[r²SCAN] amorphous Zr0.6Si0.4O2 on 4H-SiC (remark: a learned potential made the glass): insulator density = 3.83 g/cm3, ε_inf (insulator) = 3.32
[r²SCAN] amorphous PTaO5 on GaN (remark: a learned potential made the glass): insulator density = 4.31 g/cm3, ε_inf (insulator) = 2.86
[r²SCAN] 4H-SiC–ScYO3 interface (remark: a learned potential made the glass): insulator density = 4.40 g/cm3, ε_inf (insulator) = 3.98
[r²SCAN] GaN–Al2Ti2O7 interface (remark: a learned potential made the glass): insulator density = 3.14 g/cm3, ε_inf (insulator) = 3.65
[r²SCAN] 4H-SiC–Sc0.5Y0.5O1.09N0.27 interface (remark: a learned potential made the glass): insulator density = 4.33 g/cm3, ε_inf (insulator) = 4.49
[r²SCAN] amorphous Si0.6Al0.4O0.72N0.72 on 4H-SiC (remark: a learned potential made the glass): insulator density = 2.56 g/cm3, ε_inf (insulator) = 2.98
[r²SCAN] 4H-SiC–Si0.6Al0.4N1.2 interface (remark: a learned potential made the glass): insulator density = 2.76 g/cm3, ε_inf (insulator) = 3.92
[r²SCAN] 4H-SiC–Al0.7Sc0.3O1.5 interface (remark: a learned potential made the glass): insulator density = 3.10 g/cm3, ε_inf (insulator) = 3.08
[r²SCAN] 4H-SiC–Al2Zr2O7 interface (remark: a learned potential made the glass): insulator density = 4.21 g/cm3, ε_inf (insulator) = 3.60
[r²SCAN] amorphous LaPO4 on 4H-SiC (remark: a learned potential made the glass): insulator density = 4.29 g/cm3, ε_inf (insulator) = 3.01
[r²SCAN] 4H-SiC–Si0.6Zr0.4O1.22N0.52 interface (remark: a learned potential made the glass): insulator density = 3.61 g/cm3, ε_inf (insulator) = 3.62
[r²SCAN] GaN–Al0.7Ti0.3O1.65 interface (remark: a learned potential made the glass): insulator density = 3.06 g/cm3, ε_inf (insulator) = 3.24